Calculated properties

* Br-Si(100)(2×1) with one Si-Br bond on each dimer atom, one impact of a neutral 25 eV He atom, 0° incidence (along the normal), aimed 0.1 Å from the top Si atom, passing an Br 2.1 Å above the top at 0.77 Å and an Si at the top at 0.10 Å, slab temperature 0 K, at the time the force on the projectile peaks: PBEsol on r2SCAN geometries (remark: not checked against measurements; one trajectory, not a mean) potential energy with respect to the substrate at rest and the projectile at infinite separation 13.58 eV
* clean amorphous Al2O3 surface, one impact of a neutral 25 eV Ar atom, incident along the normal, aimed at a point 0.1 Å from the highest Al atom, on a line that passes 0.10 Å from Al 0.5 Å below the top and 1.69 Å from O at the top, slab at 0 K, at the moment of the greatest force on the projectile: r2SCAN+rVV10 on r2SCAN geometries (remark: not checked against measurements; one trajectory, not a mean; a learned potential made the glass) potential energy with respect to the substrate at rest and the projectile at infinite separation 13.08 eV
* amorphous SiO2 with 4.1 Si-CH3 per nm², one impact of a neutral 25 eV Kr atom, incident along the normal, aimed at a point 0.1 Å from the highest Si atom, on a line that passes 1.28 Å from H 1.7 Å above the top and 1.40 Å from C 0.8 Å above the top, slab at 0 K, at the moment of the greatest force on the projectile: PBEsol on r2SCAN geometries (remark: not checked against measurements; one trajectory, not a mean; a learned potential made the glass) potential energy with respect to the substrate at rest and the projectile at infinite separation 10.80 eV